erniggliite (As$_{2}$S$_{6}$SnTl$_{2}$), (10$\bar{1}$1) surface, top layer S, then Tl; r2SCAN+rVV10; out-of-plane displacement of outer sulfur atoms (positive away from the slab centre): 0.04 Å